DFT results

Ag4Hg2Sn2SOTe6 (space group Cm) by GGA-PBEsol => energy of mixing from Ag2HgSnSTe3 and Ag2HgSnOTe3 in the Cm structure 3.399 meV/atom